First-principles data

formula & case & method & remark & result \\
\hline
monoclinic Ga$_2$O$_3$ & N$_{\mathrm{i}}$ center, charge +3, atom: Ga with 5 O at 1.89 to 2.04 Å, 4.1 Å from the defect & HSE06 ΔSCF on r2SCAN geometries & such values missed their lab check, which had only other elements; metastable, as the same atoms form a lower defect & Ga 2p BE shift referenced to the same crystallographic site in the pristine host 1.32 eV; Ga 2p core-level shift with respect to the site-averaged pristine bulk value 1.28 eV \\
SiO2 on Si(001) & O atom (bonded to 2 Si at 1.61 to 1.62 Å with an angle of 131°; 3.4 Å from the defect's centre; 1.4 Å into the amorphous SiO2 from the interface) at a Si dangling bond (backed by three Si, a model of the Pb1 centre) (charge 0; spin moment 1 μB; 0.7 Å into the Si from the interface) in a stack & PBEsol ΔSCF on HSE06 geometries & atoms' shifts narrowly missed their lab check; one small model of the interface & initial-state term of the O 1s XPS chemical shift, measured from the mean peak position within the amorphous SiO$_2$ layer of the model without the defect -0.06 eV; O 1s CLS, screening part (ref. mean line inside defect-free a-SiO$_2$) -0.69 eV \\
H$_2$* + Cl* → HCl* + H* on the mixed aluminum–nickel-terminated (110) surface of NiAl & - & r2SCAN+rVV10//rev-vdW-DF2 & not checked against measurements & Δ$_r$E for separately adsorbed species 0.53 eV \\
gaseous ZrF4(NH3)⁺ & doublet, in loosely held pieces, cation of: amminetetrafluorozirconium & ωB97X-D3(BJ) & - & zero-point vibrational energy 1.151 eV \\